{"formula": "interstitial O near SiO₂ on Si-strained Si₀.₇₅Ge₀.₂₅(001)", "case": "d = 3.7 Å into a-SiO₂ (interface 2), coordination 1 O + 1 Si for charge 0 and 2 Si for charge -2", "xc": "r2SCAN meta-GGA", "remark": "one site in one model; shallow levels aren't counted; the defect moves or rebonds away from this site; its depth differs with its charge", "charge state with minimum formation energy at the Si₀.₇₅Ge₀.₂₅ VBM [e]": -1, "favored charge state under n-type-limit conditions, E_F = E_C of Si₀.₇₅Ge₀.₂₅ [e]": -2}
{"formula": "Si vacancy near the interface of HfO₂/SiO₂ on Si₀.₇₅Ge₀.₂₅(001) strained in-plane to Si", "case": "3.1 Å into the Si₀.₇₅Ge₀.₂₅ from interface 4, the lower (001) face of Si₀.₇₅Ge₀.₂₅ against SiO₂, site bonded to 2 Ge + 2 Si", "xc": "HISS", "remark": "one site in one model; shallow levels aren't counted; a nearby site is lower; a lower state of another sort isn't counted", "charge state with minimum formation energy at the Si₀.₇₅Ge₀.₂₅ VBM [e]": 1, "favored charge state under n-type-limit conditions, E_F = E_C of Si₀.₇₅Ge₀.₂₅ [e]": -2}